DFT results

* HfZr2 (P6/mmm): TM near-Fermi-level density of states (DOS, window half-width ≈ 0.2 eV) 0.753 states/eV per atom, average Fermi velocity 3.590 10⁵ m/s
* Nb5Ru (P4/mmm), +1.6% uniaxial strain along [100], other dimensions held: WC near-Fermi-level density of states (DOS, window half-width ≈ 0.2 eV) 0.822 states/eV per atom
* AuCu (P2₁3, no. 198): HSE12 near-Fermi-level density of states (DOS, window half-width ≈ 0.2 eV) 0.234 states/eV per atom
* Nb₃Rh (Pm-3n, no. 223), biaxially strained by +1.5% in the (001) plane, cell otherwise fixed: AM05 near-Fermi-level density of states (DOS, window half-width ≈ 0.2 eV) 0.772 states/eV per atom, energy difference ΔE with respect to the unstrained lattice 11.88 meV per atom, average in-plane normal stress (+ tensile, − compressive) 7.462 GPa
* NbRhCu (I4mm, no. 107): HSE06 near-Fermi-level density of states (DOS, window half-width ≈ 0.2 eV) 0.590 states/eV per atom, average Fermi velocity 3.300 10⁵ m/s
* TiNbRu₃Ga (Amm2, no. 38), uniaxial [001] strain of -3%: r2SCAN near-Fermi-level density of states (DOS, window half-width ≈ 0.2 eV) 0.180 states/eV per atom, energy difference ΔE with respect to the unstrained lattice 11.94 meV per atom, axial stress under uniaxial loading (tensile positive) -8.645 GPa
* ZrIrCuIn (F-43m, no. 216): rev-vdW-DF2 near-Fermi-level density of states (DOS, window half-width ≈ 0.2 eV) 0.710 states/eV per atom, average Fermi velocity 3.734 10⁵ m/s
* ZrNiAgAl (P-3m1): HSE06 near-Fermi-level density of states (DOS, window half-width ≈ 0.2 eV) 0.389 states/eV per atom, polycrystalline shear modulus in the Voigt-Reuss-Hill approximation 63.31 GPa, Hill-averaged Young's modulus 163.9 GPa, elastic stiffness coefficient c11 232.7 GPa, elastic stiffness coefficient c12 91.16 GPa, elastic stiffness coefficient c13 80.67 GPa
* Mo₄InB₂P (P-6m2, no. 187): PBEsol near-Fermi-level density of states (DOS, window half-width ≈ 0.2 eV) 0.474 states/eV per atom, polycrystalline shear modulus in the Voigt-Reuss-Hill approximation 114.5 GPa, Hill-averaged Young's modulus 289.5 GPa, elastic stiffness coefficient c11 331.0 GPa, elastic stiffness coefficient c12 99.83 GPa, elastic stiffness coefficient c13 161.1 GPa
* Sc₂Co₃Ga (R-3m, no. 166), uniaxial [1-100] strain of -1%: LDA near-Fermi-level density of states (DOS, window half-width ≈ 0.2 eV) 1.153 states/eV per atom, energy difference ΔE with respect to the unstrained lattice 1.067 meV per atom, axial stress under uniaxial loading (tensile positive) -2.040 GPa
* BaSrGa₂Sn₂ (P4mm, no. 99): LDA near-Fermi-level density of states (DOS, window half-width ≈ 0.2 eV) 0.689 states/eV per atom
* Cu₂Ag (P-3m1, no. 164): PBEsol+D3 (remark: doubtful) near-Fermi-level density of states (DOS, window half-width ≈ 0.2 eV) 0.327 states/eV per atom